Within r2SCAN+rVV10, the etch step *InF + F2(g) → *InF-F + F (on 1 As), where F is shared with In (F2 splitting its F-F bond; once the site has reacted with 1 F2) on pristine InAs(110) surface (1.57 nm² supercell) (remark: not checked against measurements; a barrierless path may exist; a higher saddle may lie on the way; a lower path may exist; the saddle covers only a later part of the step; the saddle covers only part of the step) is found to have a reverse barrier of 0.09 eV.
Within RPBE, a Si dangling bond (backed by three Si, a centre of the Pb family) near the interface of SiO2/Si0.75Ge0.25(110) interface with the Si0.75Ge0.25 strained to Si (0.9 Å into the Si0.75Ge0.25 from interface 1, total charge 0, reaction: Si• + NH3 → Si-NH2 + H) (remark: one path at one site in one model; the bonds that change differ from those named; the released atom ends up bonded, not free; the products have a lower arrangement; not checked against measurements) is found to have a reverse barrier of 0.16 eV.
The etch step (*NH)2(*O)SiF + HF(g) + NH3(g) → (*NH)(*O)SiF2···*NH2 + NH3(g) (HF adding across the Si-N back bond, with NH3 as the proton's relay; NH in place of two of the site's O neighbours) on α-cristobalite SiO2(101) with 4.9 single silanols per nm² (1.63 nm² cell) was studied in HSE06-D3(BJ)//r2SCAN+rVV10 (remark: r2SCAN+rVV10 missed its lab check on barriers; a higher saddle may lie on the way; the saddle covers only a later part of the step; the saddle covers only part of the step), where its reverse barrier (from the adsorbed products) equals 0.16 eV.
Within r²SCAN, an O vacancy near the interface of HfO2/SiO2 on Si0.5Ge0.5(001) strained to Si (0.3 Å into the Si0.5Ge0.5 from interface 1, the upper (001) face of Si0.5Ge0.5 against SiO2, total charge 0, reaction: Si-Si + HF → Si-F + H-Si) (remark: one path at one site in one model; an end point may not be fully relaxed; more than one step, with one saddle converged; not checked against measurements) is found to have a reverse barrier of 1.77 eV.